Simulation summary

Within rev-vdW-DF2, an ordered monolayer of the alkyne C10H18 (R-C≡CH → RCC* + ½ H2, R = octyl) on bare Au(111) surface (remark: not checked against measurements; without the herringbone reconstruction; a small difference, which magnifies errors) is found to have a reaction energy per additional molecule as coverage goes from 3.92 to 4.58 nm⁻² (negative if favourable) of -0.4 eV and a reaction energy per additional molecule as coverage goes from 4.58 to 5.49 nm⁻² (negative if favourable) of -0.3 eV. Within r2SCAN+rVV10, the reaction O-SiMe2(NMe2)* + MeOH → O-SiMe2(OMe)* + HNMe2 (co-reactant's ligand exchange; following O-H* + SiMe2(NMe2)2 → O-SiMe2(NMe2)* + HNMe2; the grafted Si is bonded to one O of the surface) on α-cristobalite SiO2(101) with 4.9 single silanols per nm² (1.63 nm² cell) (remark: not checked against measurements; includes a rearrangement after desorption; the by-product is still bonded) is found to have a desorption energy of the gaseous product of -0.57 eV. Within RPBE//rev-vdW-DF2, the Ru(10-15) surface with adsorbed Ru(CH3C(O)CHC(CH2)O) (remark: the same calculation in rev-vdW-DF2 missed its lab check) is found to have a formation energy ΔE_f with respect to solid ruthenium and gaseous CH4, H2O and H2 of 5.78 eV. Within PBEsol (partly with r2SCAN force constants) + T-matrix and Boltzmann transport, Si substituting for N (Si_N) in AlN (-1 charge state, excluding phonon scattering by free carriers, isotropic average) (remark: the same calculation in r2SCAN missed its lab check on dopants that give free carriers; the defect's scattering is probably a little low; the change in the bonds probably reaches beyond the atoms calculated) is found to have a threshold defect concentration (10% decrease in lattice thermal conductivity κ_lat, 300 K) of 3.4e+18 cm⁻³ and a threshold defect concentration (50% decrease in lattice thermal conductivity κ_lat, 300 K) of 5.4e+19 cm⁻³. Within r2SCAN-D4//ωB97X-D3(BJ), the gas-phase ion-pair formation e⁻ + n-C5H12 → CH3CHCH2CH2CH3⁺ + H⁻ + e⁻ (parent molecule: pentane) (remark: not checked against measurements) is found to have a thermodynamic energy threshold E_thr at 0 K of 10.35 eV. Within HSE, F on O's site in amorphous In-Ga-Zn oxide (In:Ga:Zn = 3:1:2) (at an O site originally bonded to Zn at 1.93 Å, Zn at 1.94 Å, In at 2.05 Å) (remark: a learned potential made the glass; not checked against measurements; one site in one model) is found to have a reaction energy E_r for occupying the vacant O site from ½F2 (charge state going from 0 to +1, electron chemical potential at the CBM, negative if downhill) of -4.35 eV and a reaction energy E_r for occupying the vacant O site from ½F2 (charge state going from +2 to +1, electron chemical potential at the CBM, negative if downhill) of -4.56 eV. Within r2SCAN-D4//ωB97X-D3(BJ), gaseous Ta(NMe2)⁺ (quartet, cation of: (dimethylamido)tantalum) (remark: the doublet is spin-contaminated, so the true gap may differ much; a ground state's spin is unsure) is found to have an electronic energy of the S = 1/2 state relative to the S = 3/2 state of 0.23 eV. Within LAK on r2SCAN geometries, an O atom (bonded to 1 Ga and 3 Zn; 3.43 Å from the defect) at interstitial H (charge -1; as H on metal; nearest metals Zn at 1.7 Å, Zn at 1.8 Å, In at 2.2 Å, Zn at 2.5 Å and In at 3.2 Å) in non-crystalline InGaZnO4 (remark: such values missed their lab check; a learned potential made the glass; usually not the lowest form at this charge) is found to have a ¹⁷O quadrupolar coupling constant C_Q of -2.15 MHz. a single Au adatom on Pt(111) was studied in transition-state theory on r2SCAN+rVV10 (remark: this method missed its lab check on barriers; the program warned about an electronic state), where its adatom hop rate per path along the easy diffusion direction at 25 °C equals 3.5e+08 s⁻¹, its adatom hop rate per path along the easy diffusion direction at 100 °C equals 1.9e+09 s⁻¹, its adatom hop rate per path along the easy diffusion direction at 250 °C equals 1.3e+10 s⁻¹ and its adatom hop rate per path along the easy diffusion direction at 400 °C equals 3.7e+10 s⁻¹. the reaction SiCl3* → SiCl2* + Cl* on Si-terminated ZrSi2(021) (axes c < a < b) was studied in rev-vdW-DF2 (remark: not checked against measurements), where its reaction energy at infinite separation of the adsorbed species equals -0.67 eV. a single Sn_Si defect 2.7 Å beneath the Si-terminated IrSi(011) surface (lattice parameters b < a < c) was studied in rev-vdW-DF2, where its h_Sn above the clean-surface top atomic plane equals -2.46 Å, its Δr(Sn) relative to the lattice site equals 0.21 Å, its nearest Sn–Ir separation equals 2.58 Å, its nearest Sn–Si separation equals 2.92 Å, its Bader net atomic charge Q(Sn) equals 0.95 e and its max. host atom displacement equals 0.46 Å. Within RPBE on rescaled r2SCAN geometries, a free-standing (111) nanofilm (thickness 1.78 nm) of cubic Ir (Fm-3m, no. 225) (8 atomic layers thick, top surface covered by an ordered nitrogen overlayer at 7.8 atoms nm⁻²) is found to have a DOS(E_F) normalised by the number of atoms in the conductor of 1.11 states/(eV atom). oxygen vacancy (V_O) close to the interface between amorphous SiO2 and amorphous InGaZnO4 (model 2) (5.7 Å into the a-SiO2 from interface 2) was studied in HSE (remark: one site in one model; this method missed its lab check), where its (+2/0) charge transition level above the a-InGaZnO4 VBM equals 2.57 eV. Within scalar-relativistic Hartree-Fock, the isolated neutral Cl–Rh diatomic system (lowest state found, referenced to the free atoms) (remark: not checked against measurements) is found to have a V(r = 0.25 Å) of 8201.2 eV, a V(r = 0.3 Å) of 5442.2 eV, a V(r = 0.35 Å) of 3781.2 eV, a V(r = 0.4 Å) of 2632.2 eV, a V(r = 0.45 Å) of 1883.5 eV and a V(r = 0.5 Å) of 1386.0 eV. Al(C2H5)2Cl adsorbed on the Al-terminated θ-CuAl2(001) surface was studied in rev-vdW-DF2, where its nearest-neighbor distance from adsorbate Al to surface Al equals 2.82 Å, its shortest Cl-Al distance (adsorbate Cl, surface Al) equals 2.38 Å, its internal Al-C bond length of the adsorbate equals 2.00 Å, its C-C bond length of the adsorbed species equals 1.53 Å and its internal Al-Cl bond length of the adsorbate equals 2.33 Å. The reaction [C4H9S]* + SiH2I2 → I* + [C4H9S]SiH2I* at a full inhibitor layer of butanethiol (bound by BuSH → C4H9S* + ½ H2; 6.1 per nm²) on clean Cu(111) surface (1.48 nm² supercell) was studied in rev-vdW-DF2//r2SCAN+rVV10 (remark: not checked against measurements; a higher saddle may lie on the way; an inhibitor lifts off the surface, over an unknown barrier; includes a rearrangement of the surface; the top may be a constrained point on the way into the layer), where its E_TS relative to the separated reactants equals 2.15 eV. Within B2GP-PLYP-D3(BJ)//ωB97X-D3(BJ), the gas-phase reaction e + GeF3(OH) → GeF2(OH) + F⁺ + 2e (remark: not checked against measurements) is found to have a thermodynamic energy threshold E_thr at 0 K of 22.72 eV. Pd at the coincidence interface of Cu(111) with bcc Ta(110) (most stable site, one solute atom per 0.78 nm², matched at 14:10 surface cells, rotated by 10.2°, Ta strained by 3.1% and -2.7%) was studied in r²SCAN (remark: an idealized interface, with no sites tried inside the Ta), where its shortest Pd–Cu interatomic distance involving the solute equals 2.53 Å, its shortest Pd–Ta interatomic distance involving the solute equals 2.61 Å, its q_Bader of the Pd solute equals -0.70 e and its V_Vor(Pd solute) equals 13.8 Å3. Within GGA-PBEsol, tetragonal (P42/nmc) HfO2 with uncompensated O vacancies on 3.12% of the O sites (unstrained Hf32O62 supercell) (remark: not checked against measurements) is found to have a ⟨ε_∞⟩ of 5.59. Within ωB97X-D3(BJ), gaseous TiClBr2 (name: dibromochlorotitanium) is found to have a harmonic vibrational wavenumber (mode 1 of 6, in increasing order) of 67 cm-1, a harmonic vibrational wavenumber (mode 2 of 6, in increasing order) of 76 cm-1, a harmonic vibrational wavenumber (mode 3 of 6, in increasing order) of 82 cm-1, a harmonic vibrational wavenumber (mode 4 of 6, in increasing order) of 269 cm-1, a harmonic vibrational wavenumber (mode 5 of 6, in increasing order) of 415 cm-1 and a harmonic vibrational wavenumber (mode 6 of 6, in increasing order) of 493 cm-1. Within transition-state theory on r2SCAN+rVV10, one Ne atom in glassy Nb2O5 (single-cell bottleneck in a ring containing 7 niobium and 7 oxygen atoms, center-to-nearest-atom distance 1.89 Å in the pristine glass, closest approach 2.26 Å between Ne and O) (remark: not checked against measurements; a learned potential made the glass; uncertain by an order of magnitude or more; a real film may be far more permeable) is found to have a log10 permeability coefficient (mol m⁻¹ s⁻¹ Pa⁻¹) for that cell at 25 °C, dilute gas of -35.0, a log10 permeability coefficient (mol m⁻¹ s⁻¹ Pa⁻¹) for that cell at 200 °C, dilute gas of -27.3 and a log10 permeability coefficient (mol m⁻¹ s⁻¹ Pa⁻¹) for that cell at 400 °C, dilute gas of -23.3. Within RPBE, C at the coincidence interface of Ru(0001) with TiN(001) (one solute atom per 1.01 nm², matched at 16:11 surface cells, rotated by 4.3°, TiN strained by 3.1% and -0.2%) (remark: the same calculation in r2SCAN missed its lab check; an idealized interface, with no sites tried inside the TiN) is found to have a Rice-Wang change in work of separation per solute atom, solute on the Ru fracture surface (negative if embrittling) of -0.75 eV. Within rev-vdW-DF2 on r2SCAN+rVV10 geometries, single W atom on freestanding 1T-PtS2 monolayer with one S vacancy in the top S layer (remark: not checked against measurements; a trap on the path costs more to leave; from below, a trap on the path costs more to leave; assumes that the spin changes freely) is found to have an energy barrier for penetration through the sheet from above, measured from the landing site of 2.63 eV and an E_b(bottom→top) through the sheet, referenced to the landing site of 0.56 eV. The removal of one surface atom as AlF3(g) on fluorinated α-Al2O3(0001), with 15.3 bridging F per nm², after replacing 2.9 O per nm² by 2 F each (1.37 nm² cell) was studied in HSE06//r2SCAN+rVV10 (remark: not checked against measurements; a rebuilt layer, which a real surface needn't reach; an upper bound), where its ΔE_removal at the most favorable site found, with any ligands drawn from the surface equals 2.32 eV.